1. α-cristobalite SiO2(101) surface with 4.9 single silanol groups per nm², band of the bend of OH bonded to Si (mixed with the motion of the slab's own bonds; Si-O stretch of OH bonded to Si; the higher in wavenumber of 2 such; 3 modes per cell) at the reacting site before the step O-H* + Mo(NtBu)2(NMe2)2 → O-Mo(NtBu)2(NMe2)* + HNMe2, 1.6 nm² supercell: r²SCAN+rVV10 (remark: not checked against measurements) infrared intensity per cell for polarization perpendicular to the surface 8.0 km/mol
2. clean Si(111)-2×2 with adatoms, band of the Si-H stretch of SiH bonded to four Si (one mode per cell) at the reacting site after the step Si2H6(g) → Si2H5* + H* (at an adatom and the nearest rest atom (bare Si and bare Si)), 1.5 nm² supercell: PBEsol (remark: not checked against measurements; the product may have lower forms; rough, from few k-points) per-cell infrared absorption intensity summed over x and y in the surface plane 1.7 km/mol